{"compound": "an O vacancy with added 2 H near the interface of amorphous Al2O3 on amorphous InGaZnO4", "system": "2.0 Å into the amorphous Al2O3 from interface 2", "method": "r2SCAN meta-GGA", "remark": "one site in one model; a lower structure may be missing; the passivant doesn't stay bonded at the defect; includes a wider rearrangement of the stack; an unsure charge correction; its depth differs with its charge; not checked against measurements", "E_bind (>0 if bound) with respect to 2 separate H_i at 5.2 Å inside a-Al2O3, E_F at the a-InGaZnO4 valence-band maximum [eV]": -0.58, "E_B (bound if positive) relative to 2 separate interstitial H atoms at 5.2 Å in a-Al2O3, for E_F = E_midgap(a-InGaZnO4) [eV]": -0.58, "binding energy (positive if bound) relative to 2 separate atoms of interstitial H 5.2 Å into the amorphous Al2O3, Fermi level at the CBM of amorphous InGaZnO4 [eV]": -0.58}